First-principles data

| compound | symmetry | system | theory | remark | result |
|---|---|---|---|---|---|
| TiWMo2Co12 | P-6m2 | Ta substituting for Mo, 1 in 6 | PBEsol | - | electronic density of states near the Fermi level (within about 0.4 eV) 0.950 states/eV per atom |
| La2Pd2O5 | P4_2/m | silver-on-palladium substitution, site fraction 1/8 | HSE06 | - | energy of substitution 1.7 eV |
| Y5InSe4 | I4/m | neutral interstitial yttrium, 30-atom cell, μ_i = μ_i(pure element) | LDA | doubtful: it includes the strain energy of another functional's geometry | defect formation energy 3.2 eV |
| Mg5Rh6Cu | Immm | (001) surface, 6.5 Å film | HSE06 | - | electronic density of states near the Fermi level (within about 0.2 eV) 0.673 states/eV per atom |
| keithconnite (Pd20Te7) | - | copper-on-palladium substitution (site 3 of 4), site fraction 1/20 | r²SCAN | - | a 11.96 angstrom; lattice parameter c 11.24 angstrom; avg. dopant–NN distance (10 neighbors) 2.837 angstrom; per-atom volume change ΔV/V_0 -0.324 % |
| BaAl2S4 | P4/nbm | (100) surface, 11.5 Å film | HSE06 | - | CBM depth below vacuum 2.4 eV |
| In6AlAs4Sb3 | Cm | lead-on-indium substitution (site 3 of 6), site fraction 1/18 | r2SCAN+rVV10 | doubtful | energy of substitution 1.2 eV |
| RhCo | I41/amd | (100) surface, 7.2 Å film | PET-OMat-S (machine-learned potential) | - | E_surf 2.4 J m⁻² |
| Rh3Cu7 | C2/m | (110) facet, 14.1-Å-thick slab | HSE06 | - | calculated band gap 0.0 eV |
| monoclinic In2Ge2O7 | - | niobium-on-indium substitution, site fraction 1/6 | LDA | doubtful | net spin magnetisation per cell 0.444 μB; largest local magnetic moment (spin contribution) 0.321 μB |
| Co6TiSi4 | P-6m2 | - | r2SCAN+rVV10 | - | calculated band gap 0.0 eV |
| Hg2Zn3Te5 | Cm | neutral Te interstitial, 30-atom cell, from the pure elements | r²SCAN | - | defect formation energy 2.0 eV |
| ScU3Cu8Si8 | I4mm | - | r²SCAN | - | electronic density of states near the Fermi level (within about 0.4 eV) 0.589 states/eV per atom; spin polarisation near the Fermi level 46.80 %; largest local magnetic moment (spin contribution) 2.230 μB |
| AcZnPO | R-3m | neutral O interstitial, 32-atom cell | PBEsol | - | displacement d_max of the most displaced host atom 0.345 angstrom |
| rhombohedral InSe | - | lithium-on-indium substitution (site 2 of 2), site fraction 1/14 | rVV10 | - | a 4.150 angstrom; lattice parameter c 24.50 angstrom; avg. dopant–NN distance (4 neighbors) 2.604 angstrom; per-atom volume change ΔV/V_0 -0.983 % |
| C3NH5Br | P-1 | 2D sheet, N = 2 layers | LDA | - | ionization potential 7.0 eV |
| TaNbGe | Pnma | - | r2SCAN+SOC | - | electronic density of states near the Fermi level (within about 0.4 eV) 0.350 states/eV per atom |
| Ni3Sb2As2 | P2_1/c | (010) facet, 6.4-Å-thick slab | r²SCAN | - | electronic density of states near the Fermi level (within about 0.2 eV) 0.938 states/eV per atom |
| SnBi2Sb | C2/m | - | PBEsol | - | V/N 31 Å³/atom |
| Hg2Mg2BeSe3Te2 | Cm | - | HSE06 | doubtful: it includes the strain energy of another functional's geometry | energy relative to the composition-weighted average of Hg2Be3Se3Te2 and Hg2Mg3Se3Te2 in their Cm forms 26.63 meV atom⁻¹ |
| Mg3Ru | I4/mmm | (100) facet, 10.2-Å-thick slab | HISS | doubtful: it includes the strain energy of another functional's geometry | E_surf 1.0 J m⁻² |
| TiMoC | I4_1md | (110) facet, 7.5-Å-thick slab | HSE06 | doubtful: it includes the strain energy of another functional's geometry | E_surf 3.0 J m⁻² |
| KRhTe2 | P-3m1 | (10-10) facet, 7.1-Å-thick slab | TM | doubtful: it includes the strain energy of another functional's geometry | E_surf 0.6 J m⁻² |
| TbAl2Ge2 | P-3m1 | (11-20) surface, 4.2 Å film | PBEsol | - | average nearest-neighbor distance 2.606 angstrom; film thickness (nucleus to nucleus) 2.550 angstrom; shortest interatomic distance 2.527 angstrom |